- SiOCH, modeled as methylated amorphous SiO2 with 2.8 Si-CH3 and 1.4 OH per nm², benzoic acid adsorbed, 1.45 nm² surface unit cell: r²SCAN+rVV10 (remark: one patch of a glass that a learned potential made; the slab may have a lower form) shortest O–H distance between the molecule and the surface (O in the molecule, H in the surface) 1.73 Å, shortest H–O distance between the molecule and the surface (H in the molecule, O in the surface) 1.95 Å, net Bader charge of the adsorbed molecule 0.02 e
- amorphous Al2O3 with 7.2 OH per nm², MoO2Cl2 adsorbed on a full inhibitor layer of phenol (bound by phenol + OH* → C6H5O* + H2O; 3.6 per nm²), less one molecule per cell,, 1.11 nm² cell: r²SCAN+rVV10 (remark: one patch of a glass that a learned potential made; the slab has a lower form) shortest O–H distance between the molecule and the surface (O in the molecule, H in the surface) 1.91 Å, shortest O–Al distance between the molecule and the surface (O in the molecule, Al in the surface) 1.99 Å, height of the precursor Mo atom above the topmost heavy atom of the undisturbed layer -2.2 Å, net Bader charge of the adsorbed molecule -0.19 e